With r2SCAN+rVV10, we obtain for a free film of α-PbO2-type (Pbcn) TiO2 (Δμ(H2O) of -1.5 eV w.r.t. an isolated water molecule at 0 K, bulk and surface contributions only) (remark: this method missed its lab check; probably wrong, as the bulk phases come out in the wrong order) a thickness above which it is more stable than the rutile (P42/mnm) phase (at that phase's density) of 6.3 nm.